Simulation summary

[harmonic transition-state theory on optB88-vdW//rev-vdW-DF2] decomposition of surface-bound CH₂CHCHCHO to surface-bound CH₂CHCHCO and hydrogen adatom on Ru(0001) (remark: the same calculation in rev-vdW-DF2 missed its lab check on barriers): log10 kf(200 °C) in s⁻¹ = 10.8, log10 kf(300 °C) in s⁻¹ = 11.1, log10 kf(400 °C) in s⁻¹ = 11.4, log10 of the reverse rate constant in s⁻¹ at 300 °C, per site at unit coverages = 8.0
[r2SCAN meta-GGA] LN [R3c, #161], brittle cleavage parallel to the (01-12) crystallographic plane, LiNbO₃ prototype, cleavage through the 0.98 Å interlayer gap, complementary Li and O terminations (remark: may depend on the slab's thickness): rigid separation energy in the large-separation limit = 2.694 J/m^2
[ωB97M-V/C-PCM//B3LYP-D4 with no outer waters] reaction [Ni(H₂O)₆]²⁺ + C₄H₅NO₄²⁻ ⇌ [Ni(C₄H₅NO₄)(H₂O)₃] + 3 H₂O in aqueous solution, ligand, in any protonation state: L-aspartate (remark: the same calculation in ωB97M-V/SMD missed its lab check): log10 of the stability constant at 25 °C = 29.9
[r2SCAN on r2SCAN+rVV10 geometries] amorphous SiO₂ bearing 4.1 OH groups per square nanometer, N atom (in C8H25MoN4; bonded to 2 C and Mo; one of 3 alike) of reacted Mo(NMe2)4 (turned into C8H25MoN4 (with H from the slab, on O)), adsorbed at a surface density of 0.69 × 10¹⁴ per cm² (remark: one small patch, and a learned potential made the glass; the surface is metastable, as it has a lower form; other products may be lower): ground-state q_Bader(N) = -1.14 e, atoms-in-molecules (AIM) charge on N with the core vacancy present and its charge counted = -1.15 e, core-hole-induced increase in the adsorbate's Bader electron count (overestimates CT) = 0.10, range of initial-state N 1s core-level shifts among like atoms (max − min) = 0.29 eV